DFT results

W₇Ti in Pm3̄, #200 by PBEsol => volume 15.9 Å³/atom
Ge₂Si in I4₁/amd, #141, (001) biaxial strain, ε = +2% by optB86b-vdW => volume 23.1 Å³/atom